Calculated properties

Formula, Space group, System, Functional, Remark, Result
Pt₂CuAl₄, I4/mmm, -, r2SCAN+rVV10, -, atomic volume 14.8 Å³/atom
Li₂CuSbS₄, Pc, +1% biaxial strain in the (001) plane, CHGNet 0.3.0 (machine-learned potential), -, strain energy 0.426 meV per atom; average in-plane stress (σ_xx + σ_yy)/2 (tensile > 0) 0.306 GPa
BaTiP₂, R-3m, -, r2SCAN+SOC, -, average DOS within approximately ±0.2 eV of the Fermi level 0.219 states/eV per atom; average v_F 4.890 10⁵ m/s
SrBiFeZrO₆, R3, -, r2SCAN meta-GGA, not the ground state, elastic constant C44 60.02 GPa; max. atomic spin moment m_s 4.068 Bohr magnetons; Poisson's ratio from the Hill-averaged bulk and shear moduli 0.289; longitudinal wave velocity of the polycrystalline aggregate 5.581 km s⁻¹; transverse sound velocity v_t of the polycrystalline aggregate 3.038 km s⁻¹; θ_D from elastic constants 425.7 K